crystal, system, functional, shortest bond from adsorbate Ge to surface Ru [Å]
GeH4 on clean RuAl(110), "coverage 1.00 per nm², reacted: split into GeH2 (on Ru) and 2 × H (on Ru), 2 Ge-H bonds opened", RPBE, 2.52